Calculated properties

| formula | space group | case | method | result |
|---|---|---|---|---|
| PtIrSbTe2 | Pna21 | - | r2SCAN+rVV10 | net magnetic moment μ 0.00 μB per atom |
| YNiAs | P-62m | - | r2SCAN | E_f -1.00 eV/atom |
| AcPuO4 | R-3m | - | r2SCAN | site magnetic moment (max.) 2.88 μB; saturation magnetisation μ_0M_s 0.40 T; lowest energy among non-FM spin configurations, referenced to FM 1 meV per magnetic atom |
| K35PtF39 | P4/m | no spin | r2SCAN+rVV10 | density ρ 2.63 g/cm^3; cohesion energy 3.84 eV/atom |
| MgAgSn | F-43m | - | PBE | density ρ 5.93 g/cm^3; cohesion energy 2.56 eV/atom; D(EF) 0.36 per eV per atom |
| Ca2PaSi6 | P-3m1 | - | PBEsol | atomic volume 21.1 Å3/atom |
| Li8Pd9Pb3 | C2/m | - | PBE | atomic volume 17.9 Å3/atom |
| Cd2FeO4 | C2/c | - | r2SCAN+U | atomic volume 13.0 Å3/atom |